DFT results

formula & system & method & remark & ⁷¹Ga quadrupolar coupling constant C_Q [MHz] & ηQ \\
\hline
amorphous InGaZnO4 of low density (5.53 g/cm³) & Ga atom (bonded to 4 O; 3.76 Å from the defect) at interstitial H (charge +1; as a hydroxyl; nearest metals Zn at 2.3 Å, Zn at 2.4 Å, In at 2.5 Å, Ga at 2.7 Å and Ga at 3.4 Å) & DFT (r2SCAN) & such values missed their lab check; a learned potential made the glass & 15.8 & 0.31 \\